clean Al(111) slab, etch step XeF2(g) → F (on 1 Al) + XeF (on 1 Al) (XeF2 breaking its Xe-F bond), surface unit cell of 1.10 nm²; r2SCAN+rVV10 (remark: not checked against measurements); reaction energy with the separated reactants as the zero of energy -3.27 eV
oxygen vacancy (V_O) close to the interface of ZnO(11-20) with amorphous Al2O3, 0.5 Å into the ZnO from interface 1, total charge 0, reaction: the O vacancy + H2 → 2 H on its cations; r2SCAN + harmonic transition-state theory (remark: one path at one site in one model; the H2 is bound to the site; only H's modes are counted; no tunnelling; not checked against measurements); forward H/D kinetic isotope effect at 125 °C 3.7; forward H/D kinetic isotope effect at 400 °C 2.4; kinetic isotope effect on the reverse rate constant, k_H/k_D, at 125 °C 2.0; kinetic isotope effect on the reverse rate constant, k_H/k_D, at 400 °C 1.6
AlSb, Ge-on-Al substitution (Ge(Al)), net charge +1 e; r2SCAN; germanium–antimony distance for the 4 closest antimony neighbors 2.69 Å; longitudinal force constant Φ_L(Ge–Sb) for the 4 Sb atoms nearest to Ge 5.1 eV/Å²
C dangling bond with three Si back bonds near the interface of SiO2 on 4H-SiC{0001} polar faces, 0.8 Å into the 4H-SiC from interface 2, the C face, (000-1), of 4H-SiC against SiO2, total charge 0, reaction: C• + NH3 → C-NH2 + H; LC-ωPBE (remark: one path at one site in one model; not checked against measurements); energy change from the isolated neutral dangling bond and gaseous NH3 to the initial state -0.54 eV; transition-state energy relative to the isolated neutral dangling bond and gas-phase NH3 3.08 eV; E_FS − E(DB⁰) − E(NH3, gas) 1.70 eV
gaseous c-C4H6F2, name: 1,1-difluorocyclobutane; r2SCAN-D4//ωB97X-D3(BJ) (remark: this method's mean absolute error is over its lab check's limit); IP_vert 10.85 eV
bixbyite In2O3 (space group Ia-3), H on O's site, charge +1, no free-carrier scattering, 1e20 defects/cm³; PBEsol (partly with r2SCAN force constants) + T-matrix and Boltzmann transport (remark: the same calculation in r2SCAN missed its lab check on dopants that give free carriers; rough, as an atom is too loosely held to be harmonic); average inverse relaxation time for phonon-defect scattering at 0.5 THz (mass term only) 0.00028 ns⁻¹; average inverse relaxation time for phonon-defect scattering at 1 THz (mass term only) 0.0042 ns⁻¹; average inverse relaxation time for phonon-defect scattering at 1.5 THz (mass term only) 0.020 ns⁻¹; average inverse relaxation time for phonon-defect scattering at 2 THz (mass term only) 0.060 ns⁻¹; average inverse relaxation time for phonon-defect scattering at 3 THz (mass term only) 0.19 ns⁻¹; average inverse relaxation time for phonon-defect scattering at 4 THz (mass term only) 0.23 ns⁻¹
clean TiN (100) facet, reaction [C4H9S]* + MoCp2H2 → H* + [C4H9S]MoH(C5H5)2 (MoCp2H2 = bis(cyclopentadienyl)dihydridomolybdenum) at a full inhibitor layer of butanethiol (bound by BuSH → C4H9S* + ½ H2; 5.6 per nm²), less one molecule per cell,, 1.78 nm² surface unit cell; optB88-vdW//r2SCAN+rVV10 (remark: not checked against measurements; other bonds change too; the reference layer relaxed to a lower form); final-state energy with products adsorbed, relative to reactants at infinite separation 0.94 eV; reaction energy between isolated reactants and isolated products 2.23 eV
Ba + Os system (two neutral atoms in free space), collision treated classically, repulsive wall only, lowest state found, as a function of relative translational energy; scalar-relativistic ωB97M-V (remark: not checked against measurements); cross section for momentum transfer at an energy of 100 eV 5.55 Å²; cross section for momentum transfer at an energy of 300 eV 3.77 Å²; cross section for momentum transfer at an energy of 1000 eV 2.22 Å²; cross section for momentum transfer at an energy of 3000 eV 1.25 Å²
a-Si3N4 with an areal density of 4.3 per nm² for NH2 and 4.3 per nm² for NH, reaction N-[C4H8O]* + Hf(NMe2)4 → N-Hf(NMe2)3* + [C4H8O]NMe2* (Hf(NMe2)4 = tetrakis(dimethylamido)hafnium) at a full inhibitor layer of butanal (bound by butanal → C4H8O*; 0.9 per nm²), 1.16 nm² surface unit cell; rev-vdW-DF2//r2SCAN+rVV10 (remark: not checked against measurements; its edge-sharing tetrahedra may be unusually reactive; one patch of a glass that a learned potential made; the slab has a lower form); energy of the transition state with respect to the separated reactants 1.31 eV; energy barrier with respect to the adsorbed state 2.16 eV; final-state energy with products adsorbed, relative to reactants at infinite separation -0.10 eV
the gas-phase ion-pair formation e⁻ + SnH2Et2 → SnH2Et⁻ + C2H5⁺ + e⁻; ωB97M-V//ωB97X-D3(BJ) (remark: not checked against measurements); reaction threshold energy from thermochemistry at 0 K 8.98 eV
clean Ge(001)-(2×1) surface, reaction Si3H8(g) → SiH(SiH3)2* + H* (dissociative adsorption) at neighbouring atoms of two dimers in one row (bare Ge and bare Ge), surface cell area 2.56 nm²; r2SCAN+rVV10 (remark: not checked against measurements); pre-reaction adsorption energy, negative when bound -0.75 eV; reaction energy with the separated reactants as the zero of energy, to the product -1.75 eV
gaseous TeOBr, name: bromooxotellurium; ωB97X-D3(BJ); vibrational zero-point energy 0.082 eV
a 2-atom Ru cluster on α-cristobalite SiO2(101) with 4.9 F per nm², lowest form found, unreacted with the surface; rev-vdW-DF2 (remark: the same calculation in r2SCAN+rVV10 missed its lab check; rests on an intact structure that is metastable against reacting with the surface); E_form per atom (vs. bulk metal) 5.03 eV; E_b/n relative to isolated gas-phase atoms (positive = bound) 2.13 eV
Nb-doped polar orthorhombic (Pca2_1) Hf0.5Zr0.5O2 with Nb on 12.5% of the cation sites and compensating vacancies on 3.12% of the cation sites, unstressed, one Zr14Hf13Nb4O64 SQS, uniform polarization inversion, SA-type oxygen displacement across the cation planes, Pbcm structure on the path; r2SCAN (remark: not checked against measurements); ferroelectric switching barrier 158.6 meV per formula unit; end-point energy difference of the switching path (final minus initial) at fixed dopant arrangement 1.5 meV per formula unit; spontaneous polarisation along c, taken as half the switched charge 69.4 μC cm⁻²
Pca2₁ HfO2 with 6.25% Ca on cation sites, compensated by vacancies on 3.12% of O sites, stress-free, single Hf30Ca2O62 special quasirandom structure, lowest-barrier path found without constraints for polarization reversal in 32 formula units; r2SCAN+rVV10 (remark: not checked against measurements); ferroelectric switching barrier 26.6 meV per formula unit
Ga2Zr (space group Cmmm, orthorhombic), after r2SCAN structural relaxation, unit cell with a < c < b; r2SCAN; ballistic-limit conductance per cross-sectional area, current crossing the (001) plane 0.312 ×10¹⁵ S/m²; ballistic-limit conductance per cross-sectional area, current crossing the (100) plane 0.468 ×10¹⁵ S/m²; ballistic-limit conductance per cross-sectional area, current crossing the (010) plane 0.419 ×10¹⁵ S/m²; ballistic-limit conductance per cross-sectional area, current crossing the (110) plane 0.468 ×10¹⁵ S/m²; ballistic-limit conductance per cross-sectional area, current crossing the (101) plane 0.422 ×10¹⁵ S/m²; ballistic-limit conductance per cross-sectional area, current crossing the (011) plane 0.327 ×10¹⁵ S/m²